DFT results

| compound | symmetry | method | remark | result |
|---|---|---|---|---|
| Ti3MoCo2SiGe2 | Pm | r²SCAN | - | density 6.999 g/cm³; mean distance to the nearest neighbour 2.440 Å; lattice constant a 6.332 Å; lattice constant b 3.520 Å; lattice constant c 6.362 Å; β of the conventional cell 117.4 ° |
| CdCsF₆NiRb | F4̄3m, #216 | HSE | not the ground state | density 5.237 g/cm³; mean distance to the nearest neighbour 2.268 Å; lattice constant a 8.611 Å; mean distance from Rb to its 12 nearest neighbours 3.046 Å; mean distance from Cs to its 12 nearest neighbours 3.046 Å |